RuPtCuAl3 (space group Cmmm) (1 + 1 superlattice) was studied in DFT (r2SCAN), where its mean bond length at the Pt site for 14-fold coordination equals 2.791 Å. Within DFT (r2SCAN), PtAuAl (space group Cmmm) (1 + 1 superlattice) is found to have a mean bond length at the Pt site for 14-fold coordination of 2.947 Å.